{"formula": "Pd5Sn", "sg": "C2/m", "case": "+1.5% biaxial strain in the (010) plane", "xc": "PBEsol", "density of states N(E) averaged over approximately E_F ± 0.2 eV [states/eV per atom]": 0.736, "strain energy [meV/atom]": 3.520, "⟨σ_∥⟩ (tension positive) [GPa]": 2.187}
{"formula": "ZrTe2", "sg": "R-3m", "case": "at 4.5 GPa", "xc": "r2SCAN+D3(BJ)", "density of states N(E) averaged over approximately E_F ± 0.2 eV [states/eV per atom]": 0.268, "mean magnitude of the group velocity on the Fermi surface [10⁵ m/s]": 5.850}
{"formula": "Ni5Ta", "sg": "P-62m, no. 189", "case": "uniaxial strain ε = -3% along [0001]", "xc": "OFR2", "remark": "doubtful: the average over energy may be far from the value at the Fermi level itself, and can even change the other way", "density of states N(E) averaged over approximately E_F ± 0.2 eV [states/eV per atom]": 0.740}
{"formula": "Au2In2SbSn", "sg": "R3m, no. 160", "xc": "r2SCAN", "density of states N(E) averaged over approximately E_F ± 0.2 eV [states/eV per atom]": 0.306}
{"formula": "AlMoNb2", "sg": "Ama2, no. 40", "xc": "HSE06", "density of states N(E) averaged over approximately E_F ± 0.2 eV [states/eV per atom]": 0.916}
{"formula": "cubic Laves phase Cr2Ta", "xc": "MN12-SX", "density of states N(E) averaged over approximately E_F ± 0.2 eV [states/eV per atom]": 0.483}
{"formula": "delafossite PdCoO2", "sg": "R-3m", "case": "-1.2% biaxial strain in the (0001) plane", "xc": "PBEsol", "density of states N(E) averaged over approximately E_F ± 0.2 eV [states/eV per atom]": 0.161, "mean magnitude of the group velocity on the Fermi surface [10⁵ m/s]": 5.293, "strain energy [meV/atom]": 3.603, "⟨σ_∥⟩ (tension positive) [GPa]": -4.928}
{"formula": "HfNZr2", "sg": "Immm, no. 71", "xc": "HSE06", "density of states N(E) averaged over approximately E_F ± 0.2 eV [states/eV per atom]": 0.373, "mean magnitude of the group velocity on the Fermi surface [10⁵ m/s]": 4.874}